First-principles data

rocksalt MgO/ZnO (110) superlattice, 2 and 2 cation planes in turn, stress-free, space group Pmmn, pseudocubic axes a ≤ b / DFT (PBEsol) (remark: not checked against measurements) / a-axis lattice constant 4.240 Å / b lattice parameter 4.240 Å / length of lattice vector c 4.237 Å / volume per formula unit 19.04 Å^3 / max. cell-angle deviation from 90° 0.3 degrees
Ga on Si's site near the interface of Si3N4 on the polar faces of Al0.25Ga0.75N, 2.8 Å into the amorphous Si3N4 from interface 2, the N face, (000-1), of Al0.25Ga0.75N against Si3N4, at a site bonded to 4 N / DFT (r2SCAN) (remark: one site in one model; a metastable level in HSE06; involves a charge at which the stack's own anions bond to each other; not converged with the cell's size; the same calculation in HSE06 missed its lab check) / ε(+1/0) − E_VBM, Al0.25Ga0.75N 1.34 eV
an O vacancy with added H near the interface of amorphous SiO2 on β-Ga2O3(-201), 1.0 Å into the β-Ga2O3 from interface 1 / HISS (remark: one site in one model; the passivant doesn't stay bonded at the defect; an unsure charge correction; its depth differs with its charge; not checked against measurements) / binding energy (positive if bound) relative to a free H atom (Fermi level at the VBM of β-Ga2O3) 6.21 eV / binding energy (positive if bound) relative to a free H atom (Fermi level at mid-gap of β-Ga2O3) 3.54 eV
hydroxyl-terminated α-Al2O3(0001) (15.3 μ-OH/nm²), band of the skeletal bend at C bonded to O and Ru (mixed with the skeletal bend at Ru bonded to six C and O; the higher in wavenumber of 2 such; one mode per cell) at the reacting site after the step Ru(chd)(CO)3 → Ru(chd)(CO)2* + CO (chd = 1,3-cyclohexadiene), 1.4 nm² surface cell / DFT (PBEsol) (remark: such values missed their lab check in r2SCAN+rVV10; the product may have lower forms; less sure, as it couples to atoms that were held) / vibrational frequency in the harmonic approximation 553 cm⁻¹
amorphous In-Ga-Zn-O (In:Ga:Zn = 1:4:1), Zn atom (bonded to 4 O; 2.86 Å from the defect) at interstitial H (charge -1; as H on metal; nearest metals Ga at 1.6 Å, Zn at 2.4 Å, Ga at 2.8 Å, Zn at 2.9 Å and Ga at 3.0 Å) / DFT (r2SCAN) (remark: not checked against measurements; a learned potential made the glass; usually not the lowest form at this charge; without the cell's charged background, about 0.2 eV higher per unit of positive charge; with the core hole its sign may differ) / Zn 1s XPS binding energy shift (initial-state approximation) referenced to the mean of all Zn sites in the defect-free film -0.07 eV / defect-induced initial-state shift in the Zn 1s binding energy of the same atom 0.05 eV
amorphous In-Ga-Zn oxide (In:Ga:Zn = 5:1:3), Zn atom (neighbours O at 1.90, 1.97, 1.98 and 2.00 Å; nearest metal Zn at 2.68 Å), defect-free, quenched sample 6 / HSE06 ΔSCF on r²SCAN geometries (remark: not checked against measurements; a learned potential made the glass) / Zn 2p core-level binding energy shift relative to the Zn average in the defect-free film -0.02 eV
dissociation of adsorbed CH3CH2I into adsorbed CH3CHI and H on F-precovered Rh(111) (9.9 F atoms per nm²), supercell area of 1.01 nm² / harmonic transition-state theory on r²SCAN+rVV10//rev-vdW-DF2 (remark: the same calculation in rev-vdW-DF2 missed its lab check on clean surfaces' barriers; any barrier to entering the layer is left out; the slab's lower magnetic state isn't used) / log10 of the unblocked reaction probability per gas-surface encounter at 300 °C (no blocking by the layer) 0.0
reaction SiCH2CHCH2* → CH2CHCH2* + Si* on Ni/Si-terminated NiSi(010) (axes b < a < c) / harmonic transition-state theory on rev-vdW-DF2 (remark: this method missed its lab check on barriers; the barrier may be too low, as DFT didn't follow the whole path) / log10 of the forward rate coefficient in s⁻¹ at 200 °C 7.1 / log10 of the forward rate coefficient in s⁻¹ at 300 °C 8.3 / log10 of the forward rate coefficient in s⁻¹ at 400 °C 9.2 / lg(k_rev/s⁻¹) at 300 °C, site-normalised, unit coverages 7.4
clean Cu(100), O atom (in C6H5CoO; bonded to C, and to Cu of the surface) of the adsorbed product of the step CoCp(CO)2 → Co(C5H5)(CO)* + CO*, surface concentration Γ = 0.99 nm⁻² / PBEsol ΔSCF on r²SCAN+rVV10 geometries (remark: not checked against measurements; the product may have lower forms) / ΔEB(O 1s) + Φ(adsorbate-free surface), relative to gaseous (C5H5)Co(CO)2, O bonded to C -2.85 eV
the gas-phase reaction In(NMe2)3 + NH3 → In(NH2)(NMe2)2 + HNMe2 / PBE0-D3(BJ) (remark: not checked against measurements) / reaction entropy at 298 K and 1 bar 52 J/(mol K)
elementary step Ni(CH2CHCH2)2* + * → Ni(CH2CHCH2)* + CH2CHCH2* on Al-terminated NiAl(100) / optB88-vdW//rev-vdW-DF2 (remark: the same calculation in rev-vdW-DF2 missed its lab check; the top lies below the separated reactants or products) / barrier height from the adsorbed reactant to the transition state -0.01 eV / ETS relative to the gas-phase reactant -3.75 eV
a-In-Ga-O (cation ratio In:Ga = 3:1), In atom (bonded to 6 O; 3.93 Å from the defect) at interstitial H (charge -1; as H on metal; nearest metals Ga at 1.6 Å, In at 2.3 Å, In at 3.0 Å, Ga at 3.4 Å and In at 3.5 Å) / HSE06 on r²SCAN geometries (remark: such values missed their lab check, which had only other elements; a learned potential made the glass; usually not the lowest form at this charge; includes a lasting rearrangement of the glass) / C_Q (e²qQ/h) of ¹¹⁵In 212 MHz